First-principles data

A neutral silicon-on-germanium antisite defect in ordered Ge0.25Si0.75 (space group R-3m) (supercell of 32 atoms) was studied in PBEsol+D3(BJ), where its density of states within about 0.4 eV of the Fermi level equals 0.462 states/eV per atom.

Within WC, Ta3Ge2Si4 (space group C222) is found to have a density of states within about 0.4 eV of the Fermi level of 0.306 states/eV per atom.

Within DFT-PBEsol, germanium substituting for gallium in GaBSb2 (space group R3m) (25% Ge doping) is found to have a density of states within about 0.4 eV of the Fermi level of 0.204 states/eV per atom.

Within PW91, arsenic substituting for carbon (site 5 of 7) in Si8C7Ge (space group Pm) (14.3% As doping) is found to have a density of states within about 0.4 eV of the Fermi level of 0.103 states/eV per atom.

Within PBE+D3, Sb4As3Br3 (space group P-1) is found to have a density of states within about 0.4 eV of the Fermi level of 0.208 states/eV per atom.

Within DFT-PBE, Se substituting for P (4-fold site) in InBP2 (space group R3m) (1 in 14) (remark: doubtful) is found to have a density of states within about 0.4 eV of the Fermi level of 0.166 states/eV per atom.

A neutral aluminum-on-copper antisite defect in MnCuAl4 (space group I422) (supercell of 24 atoms) was studied in DFT (LDA), where its density of states within about 0.4 eV of the Fermi level equals 0.496 states/eV per atom, its spin polarisation near the Fermi level equals 22.89 %, its net spin moment of the cell equals 5.232 μB and its largest spin moment on one atom equals 1.334 μB.

Nitrogen substituting for carbon (site 2 of 3) in Ti8C5 (space group R-3m) (sublattice concentration 1/10) was studied in DFT-r2SCAN, where its density of states within about 0.4 eV of the Fermi level equals 0.451 states/eV per atom.